Computed values

wurtzite zinc oxide (P6$_{3}$mc), $\mathrm{Os_{Zn}}$ center, charge +1, spin 3/2, about Cs symmetry, nucleus: Zn with 4 O at 1.92 to 2.07 Å, 2.96 Å from the atom with the most spin, mean of 2 alike | PBEsol on HSE06 geometries (remark: the ground state is unsure) | eQV_zz/h (⁶⁷Zn) 27.3 MHz | local spin population from Voronoi analysis 0.010 electrons
non-crystalline In$_{2}$O$_{3}$, In atom (neighbours O at 2.05, 2.12, 2.16, 2.18 and 2.20 Å; nearest metal In at 3.17 Å; 2.13 Å from the defect) at an O vacancy (charge +2; the missing O was bonded to 4 In; nearest metals In at 2.1 Å, In at 2.1 Å, In at 2.6 Å, In at 3.0 Å and In at 3.5 Å) | LAK ΔSCF on r²SCAN geometries (remark: not checked against measurements; a learned potential made the glass; without the cell's charged background, about 0.2 eV higher per unit of positive charge) | E$_{B}$(In 3d) − ⟨E$_{B}$(In 3d, defect-free film)⟩ 0.13 eV
m-zirconia, $\mathrm{Cu_{Zr}}$ center, overall spin moment 2 μB when the defect charge is +1, 1 μB when it is 0 | HSE06 (remark: the same atoms are lower as another defect; such energies were too low in their lab check) | vertical emission energy for recombination of a conduction band electron with the defect in charge state +1 3.75 eV
bare (0001) face of beta-Si$_{3}$N$_{4}$, O atom (bonded to C, and to Si of the surface; O-C 1.34 Å, O-surface Si 1.65 Å) of intact adsorbed dicobalt hexacarbonyl tert-butylacetylene, surface coverage 0.67 nm⁻² | HSE06 ΔSCF on r²SCAN+rVV10 geometries (remark: its lab check passed, but had no case like this; the surface is metastable, as it has a lower form; partly dissociated, with a bond stretched by over 18%; at best metastable, as a reacted form is lower; a bond of the surface opens) | O 1s core-level binding energy (CLBE, from the surface's pre-adsorption vacuum level, aligned to one measured peak) 538.42 eV
hydroxyl-terminated monoclinic HfO$_{2}$($\bar{1}$11) with 2.3 terminal and 2.3 bridged OH per nm², band of the skeletal bend at Hf bonded to five O (mixed with the Hf-O stretch of O bonded to C and two Hf; 2 modes per cell) at the reacting site after the step O-H* + Hf(OMe)4 → O-Hf(OMe)3* + MeOH, simulation cell of 1.3 nm² | r²SCAN+rVV10 (remark: not checked against measurements; the product may have lower forms; less sure, as it couples to atoms that were held) | IR intensity per cell with the field normal to the surface 16 km/mol
a-InGaZnO (In:Ga:Zn = 3:1:2), Zn atom (bonded to 4 O; 3.17 Å from the defect) at an O vacancy (charge +2; the missing O was bonded to 2 In, 1 Ga and 1 Zn; nearest metals In at 1.9 Å, Ga at 2.0 Å, In at 2.6 Å, In at 2.9 Å and Zn at 3.2 Å) | r2SCAN (remark: such values missed their lab check; a learned potential made the glass; includes a lasting rearrangement of the glass; the sign means little, as η is near 1) | C_Q (e²qQ/h) of ⁶⁷Zn -20.9 MHz | asymmetry parameter η of the electric field gradient tensor 0.96
CH4 adsorbed on Al-terminated NiAl(100) | detailed balance with unit sticking on rev-vdW-DF2 (remark: this method missed its lab check on binding energies) | log10 k$_{des}$ (s⁻¹) at 200 °C 11.6 | log10 k$_{des}$ (s⁻¹) at 300 °C 11.5 | log10 k$_{des}$ (s⁻¹) at 400 °C 11.5
Ta(CH$_{3}$)$_{3}$Cl$_{2}$···SiHCl reactant complex on the gas-phase insertion pathway to Ta(SiHCl$_{2}$)(CH$_{3}$)$_{3}$Cl, multiplicity = 1 | PBE0-D3(BJ)//ωB97X-D3(BJ) (remark: not checked against measurements) | enthalpy minus the summed enthalpies of the isolated reactants, all at 298 K -88.8 kJ mol⁻¹
β-Ga2O3 (C2/m), interstitial O, net spin 1 μB at charge +1 and 0 μB at charge 0 | r2SCAN (remark: such energies were too low in their lab check) | vertical emission energy for recombination of a conduction band electron with the defect in charge state +1 0.87 eV
MoCp(CO)2(NO) adsorbed on Mo(110) precovered with 4.6 NH per nm², 1.75 nm² cell | rev-vdW-DF2 (remark: an adsorbed state may be short-lived) | largest C-O bond length inside the adsorbate 1.38 angstrom | d(Mo–N) in the adsorbate 2.16 angstrom | d(N–O) in the adsorbate 1.40 angstrom
4H-SiC (P63mc), Al on C's site, on the quasi-cubic site of C, net spin 1 μB at charge +4 and 2 μB at charge +3 | HISS (remark: it has rearranged away from the named sites; the spin is unsure; an unsure charge correction; such values missed their lab check) | relaxation energy in charge state +4, from the equilibrium geometry of charge state +3 1.04 eV | relaxation energy in charge state +3, from the equilibrium geometry of charge state +4 1.10 eV
rock-salt tantalum carbide (Fm$\bar{3}$m), $\mathrm{Co_{Ta}}$ center | RPBE (remark: not checked against measurements) | elastic dipole P, with P$_{ij}$ = P δ$_{ij}$ (positive for expansion of the host) -3.9 eV
hydroxylated α-cristobalite SiO$_{2}$(101) (single silanols, 4.9 OH/nm²), reaction O-H* + O-Ta(NMe2)4* → (O)2Ta(NMe2)3* + HNMe2 (later ligand exchange; following O-H* + Ta(NMe2)5 → O-Ta(NMe2)4* + HNMe2; the grafted Ta is bonded to one O of the surface), simulation cell of area 1.63 nm² | RPBE//r²SCAN+rVV10 (remark: not checked against measurements) | reaction energy to the separated products -0.97 eV | ΔE$_{r}$ (to separated products, best site found) -0.99 eV | reaction energy to the adsorbed products, before desorption -0.64 eV | energy change on desorption of the product molecule (adsorbed → gas) -0.33 eV
amorphous SiC:H with a hydrogen content of 42 at.% (simulation cell Si$_{40}$C$_{44}$H$_{60}$), reaction Si-C + HCl → Si-Cl + H-C of one molecule with one Si-C bond, at one 1.89 Å bond picked for a low product, with the attacked Si bonded to 4 C, and the leaving C to 1 H and 3 Si at angles of 84°, 113° and 116° to the bond, in the product | r²SCAN+rVV10 (remark: the glass is a bond-switching model) | Bader effective charge of the Si being attacked 2.78 e | partial charge (Bader) on the leaving C -1.39 e | QTAIM charge of the molecule's Cl atom -0.77 e | QTAIM charge of the transferred H atom 0.04 e
SiH$_{2}$I$_{2}$* dissociation to SiHI$_{2}$* and H* on the Ni/Si-terminated NiSi(111) surface at a preadsorbed Ni coverage of 7.8 nm⁻², A = 1.16 nm² | optB88-vdW//rev-vdW-DF2 (remark: the same calculation in rev-vdW-DF2 missed its lab check on clean surfaces' barriers; the path may rise further; only an estimate, as no saddle converged; further bonds break past the saddle; the top lies below the separated reactants or products) | transition-state energy referenced to the vapour-phase reactant -3.68 eV
θ-alumina (C2/m), $\mathrm{Fe_{i}}$ migration, path: the lowest for long-range travel along one line, charge +3 | PBEsol (remark: a rival form or path lies close; not checked against measurements) | pressure derivative of the migration barrier, dE_m/dP -1.1 Å³
N_O defect near the interface between amorphous HfO$_{2}$ and the amorphous In$_{3}$GaZn$_{2}$O$_{8}$ beneath it, 6.4 Å into the amorphous In3GaZn2O8 from interface 1, at a site bonded to 1 Ga + 2 In + 1 Zn, Fermi level at the VBM of amorphous In3GaZn2O8, against N2 molecules and O2 molecules | r2SCAN (remark: one site in one model; not checked against measurements) | formation energy of the defect with charge q = 0 4.84 eV | formation energy of the defect with charge q = -1 5.76 eV
gas-phase proton-transfer ligand exchange between MoO2F2 and (CH3)2NNH2 forming MoO2(CH3N(CH3)NH)F + HF | PW6B95-D3(BJ)//ωB97X-D3(BJ) (remark: the same calculation in ωB97M-V missed its lab check on transition metals' reaction enthalpies) | enthalpy of reaction at 298 K 1.7 kJ mol⁻¹
a-InGaZnO (In:Ga:Zn = 3:2:1), In atom (with a share of the trapped electrons; neighbours O at 2.17, 2.18, 2.18 and 2.33 Å; nearest metal Ga at 2.68 Å; 1.81 Å from the defect) at an O vacancy (charge 0; the missing O was bonded to 1 In, 2 Ga and 1 Zn; nearest metals Ga at 1.8 Å, In at 1.8 Å, Zn at 2.5 Å, Ga at 2.5 Å and Ga at 3.5 Å) | r2SCAN (remark: not checked against measurements; a learned potential made the glass; with the core hole its sign may differ) | initial-state In 1s core-level binding energy shift relative to the In average in the defect-free film 0.36 eV | initial-state In 1s core-level shift (CLS) from the same atom's binding energy in the pristine structure 0.27 eV
free-standing 2H-MoSe$_{2}$ monolayer with an adsorbed Zr atom | HSE06 (remark: the same atoms are lower as another defect; not checked against measurements) | binding energy of the free neutral atom to the sheet (positive if bound) 2.01 eV
IGZO (InGaZnO$_{4}$) (P2/m), $\mathrm{W_{Ga}}$ center, Ga and Zn ordered in rows, charge +2, spin 1/2, about Cs symmetry, nucleus: W with 5 O at 1.84 to 2.11 Å, part of the defect and with the most spin | DD-PBE0 on HSE06 geometries (remark: transition-metal guests' couplings missed their lab check; sensitive to the k-mesh; much of the isotropic part may be the PAW potential's error; the PAW potential made test molecules' isotropic parts too large; the orbital term is left out, and may be large; the isotropic part lacks core polarization) | isotropic component of the ¹⁸³W hyperfine interaction -170 MHz
amorphous In-Ga-Zn oxide (In:Ga:Zn = 5:1:6), O atom (bonded to 3 In and 1 Zn; 3.54 Å from the defect) at interstitial H (charge +1; as a hydroxyl; nearest metals Zn at 2.4 Å, In at 2.5 Å, In at 2.6 Å, In at 2.7 Å and In at 3.0 Å) | HSE06 on r²SCAN geometries (remark: such values missed their lab check; a learned potential made the glass; the structure isn't a minimum in HSE06) | nuclear quadrupole coupling constant C_Q of ¹⁷O 3.37 MHz
C vacancy near the SiO$_{2}$/4H-SiC(1$\bar{1}$00) interface, depth 0.2 Å on the 4H-SiC side of interface 1, 1O+3Si coordination | HSE06 (remark: one site in one model; the defect moves or rebonds away from this site; its rebonding leaves an atom further out short of a bond) | net spin magnetic moment in charge state -2 0.00 μB | shortest O-Si internuclear distance across the vacancy with the defect in charge state -2 1.67 angstrom
TiSi2 (Cmcm), free-standing 0.78 nm diameter [100] nanowire, 12 atoms per repeat, as Ti4Si8 | PBEsol on rescaled r²SCAN geometries (remark: this method missed its lab check on elements' work functions) | work function Φ 4.11 eV
BH$_{3}$* + F* → BH$_{2}$* + HF* on Pt(111) | RPBE//rev-vdW-DF2 (remark: not checked against measurements) | reaction energy at infinite separation of the adsorbed species -0.86 eV
breaking of the Si-O bond of Si(NH$_{2}$)(OH)$_{2}$-OSiH$_{3}$ by HF together with H$_{3}$PO$_{4}$ in water (silicon oxynitride cluster model), associative reaction path, 1 M etchant as a preformed complex, 3 added explicit waters | ωB97M-V/C-PCM//B3LYP-D4 (remark: this method missed its lab check; probably overstates the barrier, as another protonated group would leave first) | activation free energy at 25 °C (largest rise from the reactants or any earlier minimum, on or off the pathway) 66.4 kJ mol⁻¹ | log10 of the Eyring rate constant per bond (s⁻¹) at 25 °C and 1 M preassociated etchant 1.2
hexagonal gallium nitride, $\mathrm{B_{Ga}}$–$\mathrm{Mn_{Ga}}$ center, charge -1, spin 5/2, about C1 symmetry, nucleus: B with 4 N at 1.58 to 1.70 Å, part of the defect, 3.13 Å from the atom with the most spin | DD-PBE0 on HSE06 geometries | isotropic ¹¹B hyperfine coupling constant 1.99 MHz | ¹¹B anisotropic hyperfine constant b (A∥ = a + 2b) 0.81 MHz | ¹¹B nuclear quadrupole coupling eQV_zz/h -0.69 MHz | local spin population from Voronoi analysis 0.010 electrons
first intermediate in the aqueous cleavage of the Si-Si bond of SiF-Si at a corner of a ten-atom cage cut from silicon and capped with H, as on a (111) face (a cluster model of silicon) by acid hydrolysis with H3O⁺, 3 further explicit waters, etchant at 1 mol/L, associative path; at this point: adduct | ωB97M-V/SMD//B3LYP-D4 | Wiberg bond order between the central Si and the leaving Si 0.83 | intrinsic atomic orbital (IAO) charge on the Si center 0.69 e | partial charge on the leaving silicon from intrinsic atomic orbital analysis 0.08 e | Wiberg bond index (WBI) for the new Si-O bond 0.47
pristine GaP(110), reaction NH3(g) → NH2* + H* (dissociative adsorption; NH2 goes to the Ga atom and H to the P atom) at two bonded surface atoms (bare Ga and bare P), simulation cell of area 1.25 nm² | RPBE//r²SCAN+rVV10 (remark: not checked against measurements) | E$_{ads}$ before reaction (negative = bound) -0.83 eV | reaction energy ΔE$_{r}$ with respect to the isolated reactants 0.03 eV
Ti (P63/mmc), interstitial He at the I2 stacking fault on (0001) | PBEsol on r²SCAN geometries (remark: not checked against measurements) | segregation energy for the most stable site in the planar fault, with negative values meaning binding -0.428 eV
metal-insulator-metal stack (amorphous SiO$_{2}$, TiN(001) electrodes, O excess of 1.7 atoms/nm²), Ti atom (bonded to 5 N at 2.05 to 2.19 Å and 1 O at 2.17 Å; bonded to the added O; 4.2 Å into the electrode from the electrode's outer plane) at O on N's site (4.2 Å into the electrode from the electrode's outer plane) in a stack | LAK ΔSCF on r²SCAN geometries (remark: atoms' shifts narrowly missed their lab check; one small model of the interface) | Ti 2p3/2 BE (vs. E$_{F}$, calibrated to one measured line) 454.83 eV | E$_{B}$(Ti 2p) − mean E$_{B}$(Ti 2p, defect-free electrode interior) -0.14 eV
atomic O on the stepped (211) facet of Rh, most favorable site, 1.4 O atoms nm⁻² | BEEF-vdW on rescaled rev-vdW-DF2 geometries (remark: the same calculation in rev-vdW-DF2 missed its lab check on pure metals) | E$_{ads}$(O) vs. H$_{2}$O(g) − H$_{2}$(g) (exothermic if < 0) 0.16 eV